{"formula": "CaPdPtAu4", "sg": "I-4m2", "xc": "GGA-PBEsol", "density of states within about 0.4 eV of the Fermi energy [states/eV per atom]": 0.417, "GH [GPa]": 42.05, "Hill-averaged Young's modulus [GPa]": 115.1, "highest zone-center phonon frequency of the computed cell [cm⁻¹]": 215.7, "ΔH_mix relative to CaPd₂Au₄ (I4/mmm) and CaPt₂Au₄ (I4/mmm) [meV atom⁻¹]": -1.080, "Voigt-Reuss-Hill Poisson ratio ν_VRH": 0.369}
{"formula": "LuCuCoP2", "sg": "I-4m2", "xc": "MACE-MPA-0 (machine-learned potential)", "GH [GPa]": 66.82, "Hill-averaged Young's modulus [GPa]": 174.3, "elastic constant C11 [GPa]": 249.3, "elastic constant C12 [GPa]": 91.23, "elastic constant C13 [GPa]": 107.0, "elastic constant C33 [GPa]": 223.8}